DFT results

* L12 Ga3Lu: MS2 (remark: doubtful) average vF 7.026 10⁵ m/s
* CdPbTe2 (No. 187): r²SCAN+rVV10 formation energy -0.23 eV/atom